formula; space group; system; theory; remark; e²qQ/h of ²⁷Al [MHz]; spin density integrated over the atom's Voronoi cell [electrons]
wurtzite aluminum nitride; -; N_{i}–N_{i}, charge -1, spin 1/2, about C1 symmetry, nucleus: Al with 4 N at 1.80 to 1.86 Å, 2.58 Å from the atom with the most spin; PBEsol on HSE06 geometries; -; 5.44; 0.015
alpha-aluminum oxide; R-3c; N_{O}–Ge_{Al}, charge -1, spin 1/2, about C1 symmetry, nucleus: Al with 6 O at 1.84 to 2.00 Å, 3.42 Å from the atom with the most spin; r²SCAN on HSE06 geometries; this charge is never the stable one; -4.22; 0.004